Task: estimate the DFT (r2SCAN) result for a Zn atom (bonded to 4 O at 1.87 to 2.14 Å) in InGaZnO$_{4}$ in a low-density amorphous state at 5.24 g/cm³ (defect-free, quenched sample 3) (remark: such values missed their lab check; a learned potential made the glass).
Answer: ⁶⁷Zn C_Q 29.7 MHz and η$_{Q}$ 0.19

Task: estimate the DFT (r2SCAN) result for a Zn atom (bonded to 4 O; 2.71 Å from the defect) at interstitial H (charge -1; as a hydroxyl; nearest metals Zn at 2.4 Å, Zn at 2.6 Å, Zn at 2.7 Å, Zn at 2.7 Å and Zn at 2.9 Å) in a-InZnO (In:Zn = 1:1) (remark: such values missed their lab check; a learned potential made the glass; it may ionize in a larger cell; metals trap two of the electrons, and in HSE06 such forms are almost never as stable as charge +1; includes a lasting rearrangement of the glass).
Answer: ⁶⁷Zn C_Q 23.9 MHz and η$_{Q}$ 0.60